Computed values

At the r2SCAN level, the 11 non-hydroxyl O atoms (those within 4 Å of the defect) at interstitial H (charge +1; as a hydroxyl; nearest metals In at 2.6 Å, In at 2.6 Å, In at 2.6 Å, In at 2.8 Å and In at 3.4 Å) in a-InZnO (In:Zn = 5:1) (remark: not checked against measurements; a learned potential made the glass; without the cell's charged background, about 0.2 eV higher per unit of positive charge) shows a mean initial-state O 1s binding-energy shift (relative to the same atoms without the defect) of 0.11 eV.
At the r2SCAN level, the 19 O atoms (those within 4 Å of the defect) at an O vacancy with one H 4.3 Å away (charge -1; as H on metal; the missing O was bonded to 2 In and 1 Ga; the metals nearest to the vacant site are In at 1.8 Å, In at 2.0 Å, In at 2.2 Å, In at 2.3 Å and In at 3.8 Å) in a-InGaO (In:Ga = 2:1) (remark: not checked against measurements; a learned potential made the glass; it may ionize in a larger cell; metals trap two of the electrons, and in HSE06 such forms are almost never as stable as charge +1; without the cell's charged background, about 0.2 eV higher per unit of positive charge) shows a mean initial-state O 1s binding-energy shift (relative to the same atoms without the defect) of -0.10 eV.
According to PBEsol on HSE06 geometries, the model's 2 O atoms bonded to two Al and one In in the amorphous Al2O3 in a stack of Al2O3 on InGaZn4O7 (both amorphous) (remark: atoms' shifts narrowly missed their lab check; one small model of the interface) has a mean initial-state O 1s binding-energy shift (relative to the mean line inside the amorphous Al2O3) of 0.37 eV, a lowest initial-state O 1s binding-energy shift (relative to the mean line inside the amorphous Al2O3) of 0.10 eV and a highest initial-state O 1s binding-energy shift (relative to the mean line inside the amorphous Al2O3) of 0.64 eV.
At the r2SCAN level, the 12 O atoms (those within 4 Å of the defect) at interstitial H (charge -1; as H on metal; nearest metals Ga at 1.6 Å, In at 2.0 Å, Ga at 2.7 Å, In at 2.7 Å and Ga at 3.3 Å) in amorphous In-Ga oxide (In:Ga = 1:1) (remark: not checked against measurements; a learned potential made the glass; usually not the lowest form at this charge; without the cell's charged background, about 0.2 eV higher per unit of positive charge) shows a mean initial-state O 1s binding-energy shift (relative to the same atoms without the defect) of -0.07 eV.
At the r2SCAN level, the 78 O atoms in a-InZnO (In:Zn = 1:5) (pristine, quenched model 5) (remark: not checked against measurements; a learned potential made the glass) shows a mean initial-state O 1s binding-energy shift (of the 3 bonded to 2 In and 1 Zn, relative to the mean of all) of -0.28 eV, a mean initial-state O 1s binding-energy shift (of the 12 bonded to 2 In and 2 Zn, relative to the mean of all) of -0.02 eV, a mean initial-state O 1s binding-energy shift (of the 4 bonded to 2 In and 3 Zn, relative to the mean of all) of 0.33 eV, a mean initial-state O 1s binding-energy shift (of the 3 bonded to 1 In and 2 Zn, relative to the mean of all) of -0.27 eV, a mean initial-state O 1s binding-energy shift (of the 16 bonded to 1 In and 3 Zn, relative to the mean of all) of 0.05 eV and a mean initial-state O 1s binding-energy shift (of the 35 bonded to 4 Zn, relative to the mean of all) of -0.01 eV.
According to r2SCAN, the 12 O atoms (those within 4 Å of the defect) at interstitial H (charge -1; as H on metal; nearest metals Ga at 1.6 Å, Zn at 2.4 Å, Ga at 2.8 Å, Zn at 2.9 Å and Ga at 3.0 Å) in amorphous In-Ga-Zn oxide (In:Ga:Zn = 1:4:1) (remark: not checked against measurements; a learned potential made the glass; usually not the lowest form at this charge; without the cell's charged background, about 0.2 eV higher per unit of positive charge) has a mean initial-state O 1s binding-energy shift (relative to the same atoms without the defect) of -0.19 eV.
At the r2SCAN level, the 12 non-hydroxyl O atoms (those within 4 Å of the defect) at interstitial H (charge +1; as a hydroxyl; nearest metals Ga at 2.5 Å, Ga at 2.5 Å, Zn at 2.9 Å, In at 3.0 Å and In at 4.0 Å) in amorphous multicomponent oxide with In, Ga and Zn cations in a mole ratio of 1:2:1 (remark: not checked against measurements; a learned potential made the glass; includes a lasting rearrangement of the glass; without the cell's charged background, about 0.2 eV higher per unit of positive charge) shows a mean initial-state O 1s binding-energy shift (relative to the same atoms without the defect) of 0.10 eV.
According to r2SCAN, the 11 O atoms (those within 4 Å of the defect) at interstitial H (charge -1; as H on metal; nearest metals Zn at 1.6 Å, In at 1.9 Å, Ga at 2.5 Å, Ga at 3.0 Å and Ga at 3.4 Å) in amorphous multicomponent oxide with In, Ga and Zn cations in a mole ratio of 1:1:2 (remark: not checked against measurements; a learned potential made the glass; usually not the lowest form at this charge; includes a lasting rearrangement of the glass; without the cell's charged background, about 0.2 eV higher per unit of positive charge) has a mean initial-state O 1s binding-energy shift (relative to the same atoms without the defect) of -0.08 eV.
According to r2SCAN, the 11 non-hydroxyl O atoms (those within 4 Å of the defect) at interstitial H (charge +1; as a hydroxyl; nearest metals Zn at 2.6 Å, In at 2.6 Å, Ga at 2.6 Å, In at 2.7 Å and Zn at 2.8 Å) in InGaZnO4 in the amorphous state (remark: not checked against measurements; a learned potential made the glass; includes a lasting rearrangement of the glass; without the cell's charged background, about 0.2 eV higher per unit of positive charge) has a mean initial-state O 1s binding-energy shift (relative to the same atoms without the defect) of -0.03 eV.
According to r2SCAN, the 12 non-hydroxyl O atoms (those within 4 Å of the defect) at interstitial H (charge -1; as a hydroxyl; nearest metals Zn at 2.2 Å, Ga at 2.6 Å, Ga at 2.7 Å, Ga at 2.8 Å and Ga at 2.9 Å) in a-GaZnO (Ga:Zn = 5:1) (remark: not checked against measurements; a learned potential made the glass; metals trap two of the electrons; includes a lasting rearrangement of the glass; without the cell's charged background, about 0.2 eV higher per unit of positive charge) has a mean initial-state O 1s binding-energy shift (relative to the same atoms without the defect) of -0.10 eV.
According to r2SCAN, the 14 O atoms (those within 4 Å of the defect) at an O vacancy (charge +2; the missing O was bonded to 3 Ga; nearest metals Ga at 2.1 Å, Ga at 2.3 Å, Ga at 2.7 Å, Ga at 2.7 Å and Ga at 3.8 Å) in a-InGaO (In:Ga = 1:5) (remark: not checked against measurements; a learned potential made the glass; without the cell's charged background, about 0.2 eV higher per unit of positive charge) has a mean initial-state O 1s binding-energy shift (relative to the same atoms without the defect) of 0.43 eV.
According to r2SCAN, the 14 non-hydroxyl O atoms (those within 4 Å of the defect) at interstitial H (charge +1; as a hydroxyl; nearest metals Zn at 2.2 Å, In at 2.6 Å, In at 2.7 Å, In at 2.7 Å and In at 2.9 Å) in a-InZnO (In:Zn = 1:1) (remark: not checked against measurements; a learned potential made the glass; without the cell's charged background, about 0.2 eV higher per unit of positive charge) has a mean initial-state O 1s binding-energy shift (relative to the same atoms without the defect) of 0.02 eV.